| compound | symmetry | method | surface formation energy [J/m^2] |
|---|---|---|---|
| TaWB6 (10-14) surface | No. 160 | DFT (r2SCAN) | 3.33 |